Computed values

Calculations on TaNb2Au (space group Ama2) with r2SCAN meta-GGA yield a formation enthalpy of -0.11 eV per atom.

With r2SCAN+U, we obtain for CaCr2O4 (space group Fd-3m) a formation enthalpy of -2.64 eV per atom. As measured, CaCr2O4 (phase not stated) has a formation enthalpy of -1830 kJ/mol (298 K).

With r2SCAN meta-GGA, we obtain for CdAl$_{4}$Sb$_{4}$S (space group Cm) a formation enthalpy of -0.33 eV per atom.

With r2SCAN+U, we obtain for Ba8Ca8Mo7PoF56 (space group P1) a formation enthalpy of -3.60 eV per atom.

With r2SCAN meta-GGA, we obtain for SrZn$_{2}$As$_{2}$ (space group P$\bar{3}$m1) a formation enthalpy of -0.82 eV per atom.

With r2SCAN meta-GGA, we obtain for Ti$_{4}$C$_{3}$N (space group Pm$\bar{3}$m) a formation enthalpy of -1.26 eV per atom.

With r2SCAN+rVV10, we obtain for Na2CO3 (space group P63/mmc) a formation enthalpy of -1.88 eV per atom. When Na2CO3 (C2/m) is measured, the formation enthalpy is -1131 kJ/mol (298 K).

With r2SCAN+rVV10, we obtain for arsenopyrite-type RuSbTe (space group P2$_{1}$/c) a formation enthalpy of -0.39 eV per atom.

Calculations on Ca$_{3}$Pd$_{2}$P$_{3}$ (space group Cmcm) with r2SCAN meta-GGA yield a formation enthalpy of -1.15 eV per atom.

Calculations on Cu2AlBO4 (space group I-4) with r2SCAN meta-GGA yield a formation enthalpy of -1.86 eV per atom.

With r2SCAN+rVV10, we obtain for Sc$_{4}$SnS$_{2}$ (space group Cmcm) a formation enthalpy of -1.52 eV per atom.

With HSE06 hybrid DFT, we obtain for LiSr8Cu15O16 (space group C2/m) a formation enthalpy of -1.49 eV per atom.

With r2SCAN meta-GGA, we obtain for Sc$_{3}$Ag$_{4}$Al$_{4}$ (space group Immm) a formation enthalpy of -0.35 eV per atom.

Calculations on CaZrSb (space group P4/nmm) with r2SCAN meta-GGA yield a formation enthalpy of -0.92 eV per atom.

Calculations on LaTi2Ir3 (space group P6/mmm) with r2SCAN meta-GGA yield a formation enthalpy of -0.87 eV per atom.

With r2SCAN+rVV10, we obtain for Y$_{7}$SbS$_{5}$ (space group Cmcm) a formation enthalpy of -2.00 eV per atom.